DFT results

crystal & case & functional & remark & result \\
\hline
rutile TiO₂ codoped with 1 La_Ti and 1 Sb_Ti per 16 f.u. & lowest arrangement found, stress-free, space group P1 & PBEsol & not checked against measurements; the rutile cell is partly reconstructed; the rutile cell can't hold a distortion that may lower it & lowest zone-center optical phonon (48-atom cell, no LO-TO splitting) 56 cm-1; highest zone-center optical phonon (48-atom cell, no LO-TO splitting) 806 cm-1 \\
TiO₂ in the anatase structure with 1 Ti vacancy accompanying 2 Ti-site W per 16 formula units & lowest arrangement found, stress-free, space group C2 & PBEsol & not checked against measurements & lowest zone-center optical phonon (47-atom cell, no LO-TO splitting) 65 cm-1; highest zone-center optical phonon (47-atom cell, no LO-TO splitting) 978 cm-1 \\
gadolinium- and tantalum-doped TiO₂ anatase (1 Gd and 1 Ta in place of titanium in 16 formula units) & lowest arrangement found, stress-free, space group P1 & PBEsol & not checked against measurements & lowest zone-center optical phonon (48-atom cell, no LO-TO splitting) 53 cm-1; highest zone-center optical phonon (48-atom cell, no LO-TO splitting) 864 cm-1 \\
rutile-phase TiO₂ in which, per 12 formula units, V occupies 4 of the Ti sites and 1 Ti site is left empty & lowest arrangement found, stress-free, space group P1 & PBEsol & not checked against measurements & lowest zone-center optical phonon (35-atom cell, no LO-TO splitting) 64 cm-1; highest zone-center optical phonon (35-atom cell, no LO-TO splitting) 968 cm-1 \\